zirconium germanate (space group #88) by QSGW with the vertex → vertex-corrected QSGW band gap 7.27 eV, minimum direct band gap from QSGW with vertex corrections 7.42 eV
A-lanthana by QSGW with the vertex → vertex-corrected QSGW band gap 6.42 eV, minimum direct band gap from QSGW with vertex corrections 6.55 eV [measured: band gap = 6.0 eV (indirect, approximate); La2O3 (C-form, Ia-3): optical gap = 5.6 eV (film, onset of strong absorption, UV absorption edge)]
lithium borocarbide (space group #194) by QSGW with the vertex → vertex-corrected QSGW band gap 1.87 eV, minimum direct band gap from QSGW with vertex corrections 2.19 eV